[r2SCAN+rVV10] Ta(111)/wz-AlN(0001)/Ta(111) heterostructure under short-circuit conditions, 8 cation planes thick, bcc Ta strained to fit the film, abrupt single-domain model (remark: not checked against measurements; an electrode reconstructed): out-of-plane zero-field polarization of the structure in the film's middle (counted from the layered hexagonal structure) = 135.5 μC/cm², electric displacement field in the film's middle = 135.7 μC/cm², out-of-plane strain in the film's middle (relative to the bulk at the same in-plane lattice) = 0.0 %
[r2SCAN+rVV10] ferroelectric o-phase (Pca21) Hf₀.₅Zr₀.₅O₂ (001) layer between two grounded W (110) contacts, 8 cation planes thick, ordered alloy, bcc W strained to fit the film, abrupt single-domain model, polarization counted from cubic fluorite, with 1/2 H added for each outermost cation at its top interface, polarized toward the top interface (remark: not checked against measurements): out-of-plane zero-field polarization of the structure in the film's middle (counted from cubic fluorite) = 57.3 μC/cm², electric displacement field in the film's middle = 57.7 μC/cm², out-of-plane strain in the film's middle (relative to the bulk at the same in-plane lattice) = -0.2 %, mean out-of-plane polar cation-anion offset in the bulk = 0.29 Å
[r2SCAN+rVV10] ferroelectric o-phase (Pca21) Hf₀.₅Zr₀.₅O₂ (111) layer between two grounded Ru (0001) contacts, 6 cation planes thick, ordered alloy, hcp Ru strained to fit the film, abrupt single-domain model, polarization counted from cubic fluorite, with 1/2 F added for each outermost cation at its top interface, polarized toward the top interface (remark: not checked against measurements): out-of-plane zero-field polarization of the structure in the film's middle (counted from cubic fluorite) = 37.0 μC/cm², electric displacement field in the film's middle = 37.8 μC/cm², out-of-plane strain in the film's middle (relative to the bulk at the same in-plane lattice) = -0.3 %, mean out-of-plane polar cation-anion offset in the bulk = 0.17 Å
[r2SCAN+rVV10] Ir(111)/wz-Zn₀.₆₇Mg₀.₃₃O(0001)/Ir(111) heterostructure under short-circuit conditions, 8 cation planes thick, ordered alloy with zigzag chains of the rarer cation, fcc Ir strained to fit the film, abrupt single-domain model (remark: not checked against measurements; a band edge is near the Fermi level in r2SCAN+rVV10, so carriers may spill into the film): out-of-plane zero-field polarization of the structure in the film's middle (counted from the layered hexagonal structure) = 85.0 μC/cm², electric displacement field in the film's middle = 86.8 μC/cm²
[r2SCAN+rVV10] tetragonal (P4mm) PbTiO₃(001) sandwiched between SrO-terminated SrRuO₃(001) electrodes under short-circuit conditions, 21 cation planes thick, ending in TiO2, cubic perovskite SrRuO3 strained to fit the film, abrupt single-domain model (remark: not checked against measurements; carriers spilled into the film in r2SCAN+rVV10, so barriers and fields reflect a pinned band edge, not the interface): out-of-plane zero-field polarization of the structure in the film's middle = 53.3 μC/cm²
[r2SCAN+rVV10] Pt(110)/wz-AlN(0001)/Pt(110) heterostructure under short-circuit conditions, 8 cation planes thick, fcc Pt strained to fit the film, abrupt single-domain model (remark: not checked against measurements; an electrode reconstructed): out-of-plane zero-field polarization of the structure in the film's middle (counted from the layered hexagonal structure) = 134.7 μC/cm², electric displacement field in the film's middle = 134.3 μC/cm², out-of-plane strain in the film's middle (relative to the bulk at the same in-plane lattice) = 0.0 %
[r2SCAN+rVV10] ferroelectric o-phase (Pca21) ZrO₂ (001) layer between two grounded Al (111) contacts, 8 cation planes thick, fcc Al strained to fit the film, abrupt single-domain model, polarization counted from cubic fluorite (remark: not checked against measurements; the electrode is strained by up to 6.5%): out-of-plane zero-field polarization of the structure in the film's middle (counted from cubic fluorite) = 57.3 μC/cm², electric displacement field in the film's middle = 57.5 μC/cm², out-of-plane strain in the film's middle (relative to the bulk at the same in-plane lattice) = -0.1 %
[r2SCAN+rVV10] short-circuited CoAl/BaTiO₃/CoAl (001) heterostructure with Co-terminated CoAl and with BaTiO₃ in the tetragonal P4mm phase, 16 cation planes thick, ending in TiO2 below and BaO above, CsCl-type CoAl strained to fit the film, abrupt single-domain model, polarized toward the top interface (remark: not checked against measurements; carriers spilled into the film in r2SCAN+rVV10, so barriers and fields reflect a pinned band edge, not the interface): out-of-plane zero-field polarization of the structure in the film's middle = 25.4 μC/cm², electric displacement field in the film's middle = 24.3 μC/cm²
[r2SCAN+rVV10] short-circuited Pt/KNbO₃/Pt heterostructure (tetragonal P4mm film, all layers (001)-oriented), 17 cation planes thick, ending in NbO2, fcc Pt strained to fit the film, abrupt single-domain model (remark: not checked against measurements; carriers spilled into the film in r2SCAN+rVV10, so barriers and fields reflect a pinned band edge, not the interface): out-of-plane zero-field polarization of the structure in the film's middle = 30.1 μC/cm²
[r2SCAN+rVV10] a shorted capacitor of wurtzite Al0.67Sc0.33N (0001) between Mo(110) electrodes, 10 cation planes thick, ordered alloy with zigzag chains of the rarer cation, bcc Mo strained to fit the film, abrupt single-domain model (remark: not checked against measurements): out-of-plane zero-field polarization of the structure in the film's middle (counted from the layered hexagonal structure) = 108.4 μC/cm², electric displacement field in the film's middle = 109.3 μC/cm², out-of-plane strain in the film's middle (relative to the bulk at the same in-plane lattice) = 0.2 %, mean out-of-plane polar cation-anion offset in the bulk = 0.50 Å
[r2SCAN+rVV10] (001)-oriented polar orthorhombic HfO₂ (space group Pca2_1) between short-circuited carbon-terminated TaC(111) electrodes, 8 cation planes thick, rock-salt TaC strained to fit the film, single domain, polarization counted from cubic fluorite (remark: not checked against measurements; an electrode reconstructed; an interface reacted): out-of-plane zero-field polarization of the structure in the film's middle (counted from cubic fluorite) = 63.5 μC/cm², electric displacement field in the film's middle = 64.6 μC/cm², out-of-plane strain in the film's middle (relative to the bulk at the same in-plane lattice) = -0.9 %
[r2SCAN+rVV10] a shorted capacitor of wurtzite AlN (0001) between O-ended RuO2(100) electrodes, 8 cation planes thick, rutile RuO2 strained to fit the film, single domain (remark: not checked against measurements; an electrode reconstructed; an interface reacted): out-of-plane zero-field polarization of the structure in the film's middle (counted from the layered hexagonal structure) = 130.8 μC/cm², electric displacement field in the film's middle = 127.3 μC/cm², out-of-plane strain in the film's middle (relative to the bulk at the same in-plane lattice) = -0.5 %
[r2SCAN+rVV10] short-circuited MIM structure (insulator: wurtzite AlN(0001), electrodes: WSi₂(110)), 8 cation planes thick, tetragonal WSi2 strained to fit the film, abrupt single-domain model (remark: not checked against measurements; an electrode reconstructed): out-of-plane zero-field polarization of the structure in the film's middle (counted from the layered hexagonal structure) = 136.0 μC/cm², electric displacement field in the film's middle = 136.8 μC/cm², out-of-plane strain in the film's middle (relative to the bulk at the same in-plane lattice) = 0.1 %
[r2SCAN+rVV10] a shorted capacitor of polar (Pca21) ZrO2 (111) between Si-ended NiSi2(111) electrodes, 6 cation planes thick, fluorite-type NiSi2 strained to fit the film, abrupt single-domain model, polarization counted from cubic fluorite (remark: not checked against measurements; the electrode is strained by up to 5.6%): out-of-plane zero-field polarization of the structure in the film's middle (counted from cubic fluorite) = 37.1 μC/cm², electric displacement field in the film's middle = 38.5 μC/cm², out-of-plane strain in the film's middle (relative to the bulk at the same in-plane lattice) = 0.0 %
[r2SCAN+rVV10] wurtzite-phase AlN (0001) layer between two grounded N-terminated VN (111) contacts, 8 cation planes thick, rock-salt VN strained to fit the film, abrupt single-domain model (remark: not checked against measurements; the electrode is strained by up to 5.6%; an electrode reconstructed): out-of-plane zero-field polarization of the structure in the film's middle (counted from the layered hexagonal structure) = 136.5 μC/cm², electric displacement field in the film's middle = 137.8 μC/cm², out-of-plane strain in the film's middle (relative to the bulk at the same in-plane lattice) = 0.1 %
[r2SCAN+rVV10] Cr(110)/wz-GaN(0001)/Cr(110) heterostructure under short-circuit conditions, 8 cation planes thick, bcc Cr strained to fit the film, single domain (remark: not checked against measurements; an interface reacted; carriers spilled into the film in r2SCAN+rVV10, so barriers and fields reflect a pinned band edge, not the interface): out-of-plane zero-field polarization of the structure in the film's middle (counted from the layered hexagonal structure) = 137.3 μC/cm²
[r2SCAN+rVV10] (001)-oriented polar orthorhombic Hf₀.₅Zr₀.₅O₂ (space group Pca2_1) between short-circuited boron-terminated ZrB₂(0001) electrodes, 8 cation planes thick, ordered alloy, AlB2-type ZrB2 strained to fit the film, abrupt single-domain model, polarization counted from cubic fluorite (remark: not checked against measurements): out-of-plane zero-field polarization of the structure in the film's middle (counted from cubic fluorite) = 62.8 μC/cm², electric displacement field in the film's middle = 63.8 μC/cm², out-of-plane strain in the film's middle (relative to the bulk at the same in-plane lattice) = -0.6 %, mean out-of-plane polar cation-anion offset in the bulk = 0.29 Å
[r2SCAN+rVV10] ferroelectric o-phase (Pca21) Hf₀.₅Zr₀.₅O₂ (001) layer between two grounded Ir (110) contacts, 8 cation planes thick, ordered alloy, fcc Ir strained to fit the film, abrupt single-domain model, polarization counted from cubic fluorite (remark: not checked against measurements): out-of-plane zero-field polarization of the structure in the film's middle (counted from cubic fluorite) = 58.0 μC/cm², electric displacement field in the film's middle = 58.3 μC/cm², out-of-plane strain in the film's middle (relative to the bulk at the same in-plane lattice) = -0.3 %, mean out-of-plane polar cation-anion offset in the bulk = 0.29 Å
[r2SCAN+rVV10] a shorted capacitor of polar (Pca21) ZrO2 (111) between Cu(111) electrodes, 6 cation planes thick, fcc Cu strained to fit the film, abrupt single-domain model, polarization counted from cubic fluorite (remark: not checked against measurements; the electrode is strained by up to 5.3%): out-of-plane zero-field polarization of the structure in the film's middle (counted from cubic fluorite) = 29.9 μC/cm², electric displacement field in the film's middle = 29.4 μC/cm², out-of-plane strain in the film's middle (relative to the bulk at the same in-plane lattice) = 0.0 %
[r2SCAN+rVV10] short-circuited Pt/BaTiO₃/Pt heterostructure (tetragonal P4mm film, all layers (001)-oriented), 16 cation planes thick, ending in TiO2 below and BaO above, fcc Pt strained to fit the film, abrupt single-domain model, polarized toward the top interface (remark: not checked against measurements): out-of-plane zero-field polarization of the structure in the film's middle = 39.3 μC/cm², electric displacement field in the film's middle = 40.3 μC/cm², out-of-plane strain in the film's middle (relative to the bulk at the same in-plane lattice) = 0.5 %, mean out-of-plane polar cation-anion offset in the bulk = 0.14 Å
[r2SCAN+rVV10] ferroelectric o-phase (Pca21) Hf₀.₅Zr₀.₅O₂ (001) layer between two grounded Mo (110) contacts, 8 cation planes thick, ordered alloy, bcc Mo strained to fit the film, abrupt single-domain model, polarization counted from cubic fluorite, with 1/2 H added for each outermost cation at its top interface, polarized toward the top interface (remark: not checked against measurements): out-of-plane zero-field polarization of the structure in the film's middle (counted from cubic fluorite) = 57.0 μC/cm², electric displacement field in the film's middle = 57.3 μC/cm², out-of-plane strain in the film's middle (relative to the bulk at the same in-plane lattice) = -0.1 %, mean out-of-plane polar cation-anion offset in the bulk = 0.29 Å
[r2SCAN+rVV10] tetragonal (P4mm) BaTiO₃(001) sandwiched between RuO₂-terminated SrRuO₃(001) electrodes under short-circuit conditions, 17 cation planes thick, ending in BaO, cubic perovskite SrRuO3 strained to fit the film, abrupt single-domain model, with Ca in place of all the outermost cations at its top interface, polarized toward the top interface (remark: not checked against measurements): out-of-plane zero-field polarization of the structure in the film's middle = 23.5 μC/cm², out-of-plane strain in the film's middle (relative to the bulk at the same in-plane lattice) = -0.8 %, mean out-of-plane polar cation-anion offset in the bulk = 0.14 Å
[r2SCAN+rVV10] Pd(111)/wz-AlN(0001)/Pd(111) heterostructure under short-circuit conditions, 8 cation planes thick, fcc Pd strained to fit the film, abrupt single-domain model (remark: not checked against measurements): out-of-plane zero-field polarization of the structure in the film's middle (counted from the layered hexagonal structure) = 134.2 μC/cm², electric displacement field in the film's middle = 133.3 μC/cm², out-of-plane strain in the film's middle (relative to the bulk at the same in-plane lattice) = -0.1 %, mean out-of-plane polar cation-anion offset in the bulk = 0.59 Å
[r2SCAN+rVV10] short-circuited MIM structure (insulator: wurtzite AlN(0001), electrodes: NiAl(110)), 8 cation planes thick, CsCl-type NiAl strained to fit the film, abrupt single-domain model (remark: not checked against measurements; the electrode is strained by up to 6.0%): out-of-plane zero-field polarization of the structure in the film's middle (counted from the layered hexagonal structure) = 136.4 μC/cm², electric displacement field in the film's middle = 137.6 μC/cm², out-of-plane strain in the film's middle (relative to the bulk at the same in-plane lattice) = 0.1 %